Relaxed structures from a DFT study of Er on Al's site in Ga3AlAs4 (P-43m)

They can include metastable forms and reference structures, such as a clean host or a free molecule. Learned potentials proposed many of the starting structures, and made any amorphous part.

A periodic cell (Al5As24ErGa18, charge +1, net moment 1 μB), relaxed in HSE06 with forces of up to 0.11 eV/Å left:
48
Lattice="-5.6712 -5.6712 5.6712 -5.6712 5.6712 5.6712 -5.6712 0 -11.3425" pbc="T T T"
As -7.104 1.379 -7.102
Ga -8.429 -2.8 -5.699
Al -5.667 -0.005 -5.707
Ga -8.506 2.809 -5.685
Er -11.347 -5.366 -5.641
As -9.93 1.411 -4.264
As -7.051 -1.391 -4.24
As -9.648 -4.039 -3.972
Ga -2.919 -0.055 -2.936
Ga -8.516 0.002 -2.858
Ga -11.374 -2.788 -2.763
Ga -14.158 -0.051 -2.843
Ga -11.344 2.797 -2.823
Ga -5.677 2.823 -2.846
As -7.047 -4.234 -1.365
As -9.917 -1.374 -1.388
As -4.252 -1.435 -1.419
As -12.75 1.372 -1.41
As -7.095 1.41 -1.432
As -9.928 4.221 -1.409
Ga -8.507 -2.822 -0.002
Al -11.346 0.001 0.044
Al -5.668 0.004 -0.045
Ga -8.506 2.807 -0.002
As -9.97 -4.239 1.359
As -12.763 -1.44 1.414
As -7.096 -1.376 1.385
As -9.92 1.41 1.427
As -4.263 1.379 1.405
As -7.09 4.222 1.408
Ga -5.643 -2.795 2.76
Ga -2.865 -0.052 2.84
Ga -11.334 2.823 2.839
Ga -5.67 2.803 2.822
Ga -14.091 -0.064 2.932
Ga -8.498 0.001 2.852
As -7.335 -4.067 3.986
As -9.966 -1.389 4.237
As -4.226 4.193 4.215
As -4.277 -1.437 4.278
As -7.085 1.411 4.258
Ga -8.582 -2.804 5.675
Al -11.354 -0.009 5.702
Al -5.675 -0.001 5.672
Ga -8.518 2.801 5.675
As -7.075 -1.439 7.06
As -9.917 1.377 7.096
As -7.136 4.172 7.137

A periodic cell (Al5As24ErGa18), relaxed in DD-RSH-CAM:
48
Lattice="-5.6712 -5.6712 5.6712 -5.6712 5.6712 5.6712 -5.6712 0 -11.3425" pbc="T T T"
As -7.059 1.38 -7.113
Er -11.35 -5.633 -5.66
Ga -8.451 -2.778 -5.665
Al -5.645 0.005 -5.699
Ga -8.463 2.78 -5.681
As -7.04 -1.37 -4.256
As -9.928 1.411 -4.258
As -9.771 -4.094 -4.1
Ga -14.14 -0.017 -2.859
Ga -2.883 0.005 -2.89
Ga -11.335 -2.775 -2.785
Ga -5.669 -2.829 -2.832
Ga -8.508 0.002 -2.842
Ga -11.344 2.777 -2.784
As -7.065 -4.236 -1.378
As -9.931 -1.361 -1.374
As -4.246 -1.421 -1.422
As -12.762 1.378 -1.367
As -7.087 1.425 -1.436
As -9.918 4.243 -1.418
Al -5.67 0.009 -0.054
Ga -8.507 -2.812 -0.002
Ga -8.508 2.824 -0.003
Al -11.346 0.007 0.054
As -9.948 -4.235 1.375
As -12.769 -1.422 1.42
As -7.084 -1.36 1.37
As -9.927 1.424 1.432
As -4.251 1.38 1.366
As -7.099 4.242 1.415
Ga -11.347 -2.829 2.828
Ga -5.678 -2.774 2.779
Ga -8.507 0.002 2.838
Ga -5.67 2.78 2.782
Ga -14.132 0.005 2.887
Ga -2.878 -0.019 2.858
As -7.236 -4.098 4.095
As -4.141 4.108 4.133
As -9.973 -1.371 4.253
As -4.28 -1.415 4.281
As -7.086 1.411 4.254
Ga -8.561 -2.781 5.657
Al -11.37 0.002 5.697
Al -5.674 0.008 5.672
Ga -8.555 2.776 5.675
As -7.067 -1.415 7.062
As -9.958 1.378 7.11
As -7.215 4.094 7.216

A periodic cell (Al5As24ErGa18, charge +2), relaxed in DD-RSH-CAM:
48
Lattice="-5.6712 -5.6712 5.6712 -5.6712 5.6712 5.6712 -5.6712 0 -11.3425" pbc="T T T"
As -9.949 -1.425 -7.061
As -7.081 1.376 -7.089
Er -11.355 -5.411 -5.653
Ga -8.418 -2.782 -5.713
Al -5.648 -0.012 -5.693
Ga -8.496 2.803 -5.672
As -9.926 1.402 -4.26
As -7.041 -1.384 -4.24
As -9.651 -4.014 -3.981
Ga -2.898 -0.087 -2.909
Ga -8.508 -0.001 -2.852
Ga -11.382 -2.775 -2.757
Ga -14.159 -0.019 -2.845
Ga -11.333 2.792 -2.815
Ga -5.675 2.817 -2.836
As -7.068 -4.239 -1.388
As -9.914 -1.368 -1.377
As -4.265 -1.442 -1.411
As -12.746 1.369 -1.4
As -7.091 1.406 -1.427
As -9.929 4.218 -1.402
Ga -8.508 -2.834 -0.004
Al -11.344 0.001 0.049
Al -5.67 0.003 -0.045
Ga -8.507 2.798 -0.003
As -9.947 -4.241 1.383
As -12.751 -1.446 1.41
As -7.103 -1.374 1.378
As -9.924 1.409 1.426
As -4.265 1.376 1.399
As -7.089 4.217 1.4
Ga -5.624 -2.781 2.753
Ga -8.504 -0.001 2.847
Ga -2.86 -0.018 2.843
Ga -11.339 2.818 2.831
Ga -5.679 2.802 2.817
Ga -14.115 -0.088 2.904
As -7.353 -4.02 3.977
As -9.977 -1.379 4.235
As -4.199 4.172 4.194
As -7.085 1.403 4.255
Ga -8.595 -2.778 5.695
Al -11.373 -0.014 5.689
Al -5.674 0.022 5.673
Ga -8.526 2.794 5.664
As -7.068 -1.429 7.059
As -9.936 1.37 7.082
As -7.158 4.15 7.157

A periodic cell (Al5As24ErGa18, charge -2, net moment 2 μB), relaxed in DD-RSH-CAM:
48
Lattice="-5.6712 -5.6712 5.6712 -5.6712 5.6712 5.6712 -5.6712 0 -11.3425" pbc="T T T"
As -7.064 1.382 -7.124
Ga -8.459 -2.793 -5.667
Al -5.655 0.011 -5.705
Ga -8.47 2.793 -5.694
Er -11.37 -5.632 -5.634
As -7.046 -1.363 -4.264
As -9.933 1.418 -4.268
As -9.755 -4.12 -4.095
Ga -14.124 -0.022 -2.867
Ga -8.511 0.011 -2.851
Ga -2.895 -0.004 -2.909
Ga -11.325 -2.787 -2.8
Ga -5.678 -2.819 -2.836
Ga -11.345 2.778 -2.788
As -7.049 -4.232 -1.364
As -9.927 -1.359 -1.378
As -4.252 -1.418 -1.422
As -12.757 1.368 -1.366
As -7.09 1.43 -1.435
As -9.924 4.25 -1.417
Al -5.678 0.009 -0.054
Ga -8.505 -2.809 -0.003
Ga -8.51 2.833 -0.005
Al -11.339 0.002 0.057
As -9.961 -4.232 1.363
As -12.764 -1.425 1.42
As -7.086 -1.359 1.376
As -9.928 1.432 1.433
As -4.253 1.378 1.366
As -7.094 4.243 1.411
Ga -11.338 -2.825 2.831
Ga -5.676 -2.786 2.788
Ga -8.504 0.011 2.842
Ga -5.662 2.79 2.792
Ga -14.112 -0.003 2.903
Ga -2.894 -0.019 2.866
As -7.237 -4.126 4.083
As -9.968 -1.366 4.257
As -4.292 -1.42 4.293
As -7.078 1.415 4.259
Ga -8.545 -2.796 5.647
Al -11.362 0.002 5.703
Al -5.674 0.005 5.672
Ga -8.557 2.774 5.676
As -7.054 -1.425 7.049
As -9.953 1.37 7.118
As -7.231 4.101 7.228
As -9.82 -1.522 9.811

A periodic cell (Al5As24ErGa18, charge -4), relaxed in DD-RSH-CAM:
48
Lattice="-5.6712 -5.6712 5.6712 -5.6712 5.6712 5.6712 -5.6712 0 -11.3425" pbc="T T T"
Er -5.707 0.044 -11.276
As -7.077 1.38 -7.136
Ga -8.471 -2.813 -5.67
Al -5.671 0.017 -5.713
Ga -8.476 2.811 -5.707
As -7.061 -1.353 -4.272
As -9.942 1.431 -4.283
As -9.728 -4.152 -4.077
Ga -14.086 -0.034 -2.885
Ga -8.521 0.025 -2.861
Ga -2.916 -0.014 -2.933
Ga -11.315 -2.809 -2.81
Ga -5.694 -2.807 -2.843
Ga -11.349 2.79 -2.798
As -9.924 -1.357 -1.384
As -4.262 -1.416 -1.422
As -12.747 1.362 -1.366
As -7.096 1.436 -1.436
As -9.933 4.258 -1.413
As -7.026 -4.225 -1.341
Al -5.691 0.007 -0.055
Ga -8.507 -2.805 -0.003
Ga -8.513 2.842 -0.006
Al -11.328 -0.001 0.061
As -9.979 -4.229 1.348
As -12.755 -1.428 1.421
As -7.095 -1.355 1.383
As -9.928 1.443 1.437
As -4.262 1.378 1.365
As -7.089 4.246 1.405
As -1.583 -1.552 1.564
Ga -11.326 -2.821 2.838
Ga -5.679 -2.803 2.789
Ga -8.5 0.027 2.848
Ga -5.656 2.807 2.805
Ga -14.078 -0.014 2.933
Ga -2.925 -0.023 2.879
As -7.237 -4.166 4.069
As -9.957 -1.361 4.263
As -4.311 -1.436 4.307
As -7.066 1.422 4.267
Ga -8.527 -2.821 5.636
Al -11.343 0.002 5.712
Al -5.674 -0.001 5.672
Ga -8.563 2.773 5.674
As -7.031 -1.45 7.03
As -9.938 1.359 7.131
As -9.821 -1.473 9.811

A periodic cell (Al5As24ErGa18, charge -3, net moment 1 μB), relaxed in DD-RSH-CAM:
48
Lattice="-5.6712 -5.6712 5.6712 -5.6712 5.6712 5.6712 -5.6712 0 -11.3425" pbc="T T T"
As -7.069 1.377 -7.134
Ga -8.46 -2.795 -5.67
Al -5.667 0.014 -5.714
Ga -8.464 2.801 -5.702
As -7.052 -1.36 -4.264
As -9.934 1.425 -4.277
As -9.744 -4.142 -4.099
Ga -14.114 -0.034 -2.861
Ga -8.52 0.023 -2.856
Ga -2.897 -0.006 -2.909
Ga -11.319 -2.798 -2.809
Ga -5.688 -2.829 -2.841
Ga -11.337 2.787 -2.79
As -9.924 -1.367 -1.382
As -4.259 -1.424 -1.424
As -12.746 1.367 -1.368
As -7.092 1.428 -1.433
As -9.922 4.249 -1.412
As -7.037 -4.23 -1.347
Ga -8.509 -2.822 -0.001
Al -5.676 0.007 -0.048
Er -0.054 0.05 0.048
Ga -8.511 2.821 -0.003
Al -11.339 -0.006 0.053
As -9.973 -4.237 1.357
As -12.756 -1.437 1.424
As -7.096 -1.355 1.375
As -9.932 1.432 1.432
As -4.253 1.383 1.364
As -7.094 4.24 1.409
Ga -11.33 -2.839 2.838
Ga -5.671 -2.776 2.778
Ga -8.498 0.024 2.846
Ga -5.655 2.81 2.799
Ga -14.097 -0.002 2.91
Ga -2.906 -0.029 2.864
As -7.238 -4.125 4.069
As -9.968 -1.358 4.253
As -4.299 -1.415 4.301
As -7.071 1.42 4.258
Ga -8.542 -2.786 5.639
Al -11.349 0 5.715
Al -5.679 0.002 5.673
Ga -8.56 2.776 5.673
As -7.051 -1.423 7.049
As -9.943 1.362 7.124
As -7.241 4.103 7.234
As -9.828 -1.494 9.83

A periodic cell (Al5As24ErGa18, charge -1, net moment 1 μB), relaxed in DD-RSH-CAM:
48
Lattice="-5.6712 -5.6712 5.6712 -5.6712 5.6712 5.6712 -5.6712 0 -11.3425" pbc="T T T"
As -7.059 1.375 -7.122
Ga -8.451 -2.775 -5.666
Al -5.651 0.008 -5.705
Ga -8.459 2.782 -5.688
As -7.04 -1.367 -4.255
As -9.929 1.414 -4.263
As -9.765 -4.106 -4.104
Ga -14.139 -0.026 -2.851
Ga -2.88 0.004 -2.888
Ga -11.333 -2.777 -2.793
Ga -5.674 -2.839 -2.835
Ga -8.513 0.011 -2.845
Ga -11.341 2.783 -2.786
Ga -5.672 2.83 -2.839
As -7.057 -4.235 -1.366
As -9.927 -1.367 -1.376
As -4.249 -1.427 -1.424
As -12.757 1.377 -1.368
As -7.087 1.423 -1.431
As -9.915 4.241 -1.416
Ga -8.509 -2.824 -0.001
Al -11.349 0 0.05
Al -5.665 0.006 -0.05
Ga -8.509 2.813 -0.001
As -9.957 -4.237 1.372
As -12.765 -1.433 1.421
As -7.09 -1.359 1.368
As -9.932 1.424 1.429
As -4.25 1.382 1.364
As -7.099 4.239 1.414
Ga -5.676 -2.766 2.777
Ga -8.503 0.011 2.84
Ga -5.665 2.792 2.787
Ga -14.126 0.007 2.887
Ga -2.882 -0.028 2.853
As -7.237 -4.098 4.09
As -4.147 4.124 4.147
As -9.976 -1.364 4.248
As -4.283 -1.406 4.284
As -7.083 1.413 4.254
Er -5.693 -5.627 5.687
Ga -8.56 -2.769 5.652
Al -11.363 0.003 5.707
Al -5.677 0.006 5.671
Ga -8.558 2.777 5.676
As -7.067 -1.407 7.062
As -9.955 1.372 7.116
As -7.218 4.098 7.216

A periodic cell (Al5As24ErGa18, charge +1, net moment 1 μB), relaxed in DD-RSH-CAM with forces of up to 0.19 eV/Å left:
48
Lattice="-5.6712 -5.6712 5.6712 -5.6712 5.6712 5.6712 -5.6712 0 -11.3425" pbc="T T T"
As -9.952 -1.437 -7.06
As -7.103 1.374 -7.103
Ga -8.425 -2.797 -5.699
Al -5.667 -0.005 -5.709
Ga -8.504 2.806 -5.686
Er -11.348 -5.345 -5.64
As -9.932 1.409 -4.267
As -7.046 -1.387 -4.242
As -9.633 -4.03 -3.957
Ga -2.926 -0.061 -2.943
Ga -8.516 0.002 -2.859
Ga -11.373 -2.786 -2.759
Ga -14.156 -0.055 -2.843
Ga -11.344 2.793 -2.821
Ga -5.678 2.822 -2.846
As -7.043 -4.236 -1.359
As -9.919 -1.368 -1.383
As -4.255 -1.434 -1.415
As -12.749 1.367 -1.407
As -7.093 1.407 -1.43
As -9.931 4.222 -1.406
Ga -8.507 -2.821 -0.003
Al -11.346 0.001 0.047
Al -5.667 0.005 -0.047
Ga -8.507 2.805 -0.002
As -9.974 -4.239 1.353
As -12.761 -1.439 1.41
As -7.095 -1.37 1.381
As -9.922 1.407 1.426
As -4.263 1.374 1.403
As -7.087 4.221 1.405
Ga -5.643 -2.791 2.756
Ga -2.867 -0.057 2.841
Ga -11.334 2.823 2.839
Ga -5.669 2.8 2.82
Ga -14.085 -0.068 2.939
Ga -8.498 0 2.853
As -7.35 -4.057 3.97
As -9.971 -1.385 4.238
As -4.229 4.193 4.218
As -7.081 1.408 4.261
Ga -8.586 -2.802 5.675
Al -11.354 -0.01 5.704
Al -5.675 -0.001 5.672
Ga -8.521 2.798 5.675
As -7.071 -1.441 7.056
As -9.919 1.371 7.096
As -7.135 4.169 7.136
